rev-vdW-DF2 predicts that AlH2(EtCp) adsorbed on Al/Ru-terminated RuAl(110) (remark: an adsorbate's ring lies on the surface, and has nearly left its metal) has a maximum Al-H bond length within the adsorbate of 1.91 Å.

rev-vdW-DF2 gives AlH3(N(CH3)3) adsorbed on Al/Rh-terminated RhAl(110) precovered with 11.9 F per nm² (1.01 nm² cell) (remark: the surface itself rearranges; the layer rearranges into a lower form than its reference; an adsorbed state may be short-lived; it may split as it lands; the layer has a lower arrangement that the search missed; may include a further rebuilding of the surface) a maximum Al-H bond length within the adsorbate of 1.88 Å.

rev-vdW-DF2 gives AlH3(N(CH3)3) adsorbed on Al-terminated Al3Ta(110) precovered with 7.2 CH3 per nm² (1.4 nm² cell) (remark: an adsorbed state may be short-lived; the layer has a lower arrangement that the search missed) a maximum Al-H bond length within the adsorbate of 1.77 Å.